Calculated properties

| Formula | Space group | Functional | K0 [GPa] |
|---|---|---|---|
| cesium gallium chloride CsGaCl₃ | Fm3̄m | r2SCAN+rVV10 | 26 |
| LaSiSb | Cmcm | r²SCAN | 69 |
| Hf₃O₂S₄ | Pnnm | r2SCAN+rVV10 | 96 |
| KZn₄As₂P | R3̄m | r2SCAN+rVV10 | 53 |
| LiSc3Se4 | I4/mmm | r²SCAN | 76 |
| WMo2Tc | Fm-3m | r²SCAN | 295 |
| NaLi₇Mg₄Cd₄Bi₈ | Cm | r2SCAN+rVV10 | 36 |
| hafnium beryllium aluminum germanide Hf₄Be₄AlGe₃ | P6̄m2 | PBEsol | 138 |
| zinc manganese sulfide Zn₇Mn₉S₁₆ | P4̄ | r²SCAN | 67 |
| RaIn4Se7 | Pc | r²SCAN | 23 |
| sodium palladium hydride Na₂PdH₄ | Cmce | r2SCAN+rVV10 | 33 |
| Zr2BeBN | R-3m | r²SCAN | 211 |